HSE06@PBE gives MgZnF4 [I41/amd] a calculated lowest direct bandgap of 6.607 eV.
DFT (PBE) predicts that tetragonal KNaPbN2 [P-4m2, No. 115] (+0.75% uniaxial deformation along [110]) has an average strain perpendicular to the loading direction of -0.120 %.